Computed values

According to HSE, LiCu2PS4 [I-42m, tetragonal] has a net spin moment of 0.00 μ_B/atom.
At the r²SCAN level, Lu2AsTe [R-3m, rhombohedral] shows a net spin moment of 0.00 μ_B/atom.
According to r2SCAN+U, Cu2VO3(AsO4) [Cc, monoclinic] has a net spin moment of 0.00 μ_B/atom.
At the r²SCAN level, ZnMnCr4S8 [F-43m, cubic] shows a net spin moment of 0.50 μ_B/atom.
At the r²SCAN level, Ca4Mg3In [R-3m, rhombohedral] shows a net spin moment of 0.00 μ_B/atom.
At the HSE06+D3 level, AgCuCdGeSe4 [I-4, tetragonal] shows a net spin moment of 0.00 μ_B/atom.
At the r²SCAN level, NbCuGa [Amm2] shows a net spin moment of 0.00 μ_B/atom.
According to r²SCAN, ScFeGe2 [Pbam, orthorhombic] has a net spin moment of 0.00 μ_B/atom.